Calculated properties

Calculations on BaCa2Ta2O8 (barium calcium tantalum oxide) in R3m with WC (remark: doubtful: the cell and its end members may not have kept one structure) yield an energy of mixing from Ba3Ta2O8 and Ca3Ta2O8 in the R-3m structure of 62.80 meV/atom.